Calculated properties

With r2SCAN, we obtain for the (10-10) surface of Sc4RhPt2Zn (R-3m) (5.3 Å film) an average nearest-neighbor distance ⟨d_NN⟩ of 2.644 Å, a geometric slab thickness excluding atomic radii of 4.150 Å and a closest atom–atom distance of 2.527 Å.
Calculations on a (110)-oriented Mg₂NiCu surface (Fm3̄m) (slab thickness = 4.3 Å) with r2SCAN yield an average nearest-neighbor distance ⟨d_NN⟩ of 2.534 Å, a geometric slab thickness excluding atomic radii of 2.715 Å and a closest atom–atom distance of 2.525 Å.
With r2SCAN, we obtain for a (101̄0)-oriented Sc₃Rh₂In₃ surface (P6̄2m) (slab thickness = 6.4 Å) an average nearest-neighbor distance ⟨d_NN⟩ of 2.673 Å, a geometric slab thickness excluding atomic radii of 5.083 Å and a closest atom–atom distance of 2.575 Å.
With PBEsol, we obtain for a film with its surfaces parallel to the (100) planes of Sc₂Co₂Zn (thickness t ≈ 10 Å (ordered-cell indices), Ni substitution at the outermost Co sites) an average nearest-neighbor distance ⟨d_NN⟩ of 2.425 Å, a vertical height h between the lowest and highest atoms of 7.934 Å and a substituent–host nearest-neighbor distance in the film of 2.377 Å.
Calculations on a (100)-oriented Cu₂AlBS₄ surface (I4̄) (slab thickness = 7.6 Å) with HSE06 yield an average nearest-neighbor distance ⟨d_NN⟩ of 2.026 Å, a geometric slab thickness excluding atomic radii of 7.844 Å and a closest atom–atom distance of 1.787 Å.
With r2SCAN+D3(BJ), we obtain for a two-dimensional crystal of HfSSe (P2₁/m) (layer count 2) an average nearest-neighbor distance ⟨d_NN⟩ of 2.569 Å, a vertical height h between the lowest and highest atoms of 9.353 Å and a mean layer spacing of 6.094 Å.
With r2SCAN, we obtain for the (001) surface of HfVO4 (P21/c) (9.7 Å film) an average nearest-neighbor distance ⟨d_NN⟩ of 1.870 Å, a geometric slab thickness excluding atomic radii of 9.348 Å and a closest atom–atom distance of 1.711 Å.
With r2SCAN, we obtain for a (112̄0)-oriented ZrTi₂VN₄ surface (R3̄m) (slab thickness = 6.0 Å) an average nearest-neighbor distance ⟨d_NN⟩ of 1.987 Å, a geometric slab thickness excluding atomic radii of 4.814 Å and a closest atom–atom distance of 1.899 Å.
With HSE06, we obtain for a (010)-oriented TlMnCl₃ surface (Pnma) (slab thickness = 5.6 Å) an average nearest-neighbor distance ⟨d_NN⟩ of 2.496 Å, a geometric slab thickness excluding atomic radii of 6.330 Å and a closest atom–atom distance of 2.295 Å.
With r2SCAN, we obtain for the (10-10) surface of HfPdSi (P-62m) (13.2 Å film) an average nearest-neighbor distance ⟨d_NN⟩ of 2.564 Å, a geometric slab thickness excluding atomic radii of 11.60 Å and a closest atom–atom distance of 2.453 Å.
Calculations on a (101̄0)-oriented YSeF surface (P6₃/mmc) (slab thickness = 7.0 Å) with HSE06 yield an average nearest-neighbor distance ⟨d_NN⟩ of 2.411 Å, a geometric slab thickness excluding atomic radii of 7.545 Å and a closest atom–atom distance of 1.958 Å.
Calculations on a (010)-oriented V₅Mn₆Ge surface (Cmmm) (slab thickness = 12.0 Å) with r2SCAN (remark: doubtful) yield an average nearest-neighbor distance ⟨d_NN⟩ of 2.572 Å, a geometric slab thickness excluding atomic radii of 10.82 Å and a closest atom–atom distance of 2.548 Å.
With r2SCAN, we obtain for a (101̄0)-oriented hexagonal Ti₃Sn surface (slab thickness = 5.1 Å) an average nearest-neighbor distance ⟨d_NN⟩ of 2.746 Å, a geometric slab thickness excluding atomic radii of 3.591 Å and a closest atom–atom distance of 2.694 Å.
Calculations on a (100)-oriented Ca₃Zn surface (Pnma) (slab thickness = 11.8 Å) with r2SCAN yield an average nearest-neighbor distance ⟨d_NN⟩ of 3.076 Å, a geometric slab thickness excluding atomic radii of 10.52 Å and a closest atom–atom distance of 3.015 Å.
Calculations on a (10-10) film of YPt2Sn (about 12 Å thick, with Pd for the outermost Pt) with PBEsol yield an average nearest-neighbor distance ⟨d_NN⟩ of 2.715 Å, a vertical height h between the lowest and highest atoms of 10.09 Å and a substituent–host nearest-neighbor distance in the film of 2.614 Å.
With r2SCAN, we obtain for a (101̄0)-oriented wurtzite BP surface (slab thickness = 8.3 Å) an average nearest-neighbor distance ⟨d_NN⟩ of 1.901 Å, a geometric slab thickness excluding atomic radii of 6.465 Å and a closest atom–atom distance of 1.825 Å.